DFT results

When ferroelectric orthorhombic (Pca2_1) Hf₀.₅Zr₀.₅O₂(001) sandwiched between short-circuited Si-terminated CoSi₂(001) electrodes (8 cation planes thick, ordered alloy, fluorite-type CoSi2 strained to fit the film, abrupt single-domain model, polarization counted from cubic fluorite, with 1/2 O added and 1/2 H added for each outermost cation at its top interface, polarized away from the top interface) is calculated with RPBE on r²SCAN+rVV10 geometries (remark: not checked against measurements; the electrode is strained by up to 5.1%; an electrode reconstructed; includes any change in the interface's reconstruction), the energy change from the stoichiometric interface (relative to O2 and H2 at 0 K, uncorrected) is -3.70 eV per OH added.